Calculated properties

Ca<sub>4</sub>Ag<sub>2</sub>N [I4<sub>1</sub>/amd] was studied in r2SCAN, where its mean Bader basin volume V<sub>Bader</sub> of Ca equals 15.6 Å³, its mean Bader basin volume V<sub>Bader</sub> of Ag equals 42.1 Å³ and its mean Bader basin volume V<sub>Bader</sub> of N equals 19.7 Å³.
LaTaNbGe<sub>2</sub> [I-4m2] was studied in r2SCAN, where its G-modulus equals 55.8 GPa, its tensile modulus equals 145 GPa, its Poisson's ratio equals 0.30, its ρ equals 8.91 g/cc, its bulk modulus −V(∂P/∂V) equals 122 GPa and its Ranganathan–Ostoja-Starzewski anisotropy index equals 4.8.